DFT results

According to r2SCAN meta-GGA, a (100) slab of Pb4CdTe5 (about 8 Å thick ({322} on the underlying cubic axes), with S for the outermost Te) has a valence band maximum below the vacuum level of 4.71 eV.
At the DFT-LDA level, a sheet of Ge4SSe2Te (space group Pm) (3 layers) (remark: doubtful) shows a valence band maximum below the vacuum level of 4.73 eV.
At the DFT (PBEsol) level, ordered Cs0.2Rb0.8Br(100) surface (space group Immm, orthorhombic) (9.8 Å film) shows a valence band maximum below the vacuum level of 5.47 eV.
According to r2SCAN meta-GGA, corundum-type In2O3(11-20) surface (11.0 Å film) has a valence band maximum below the vacuum level of 6.85 eV. In experiments on In2O3 (Ia-3), the ionisation energy is 8.15 eV.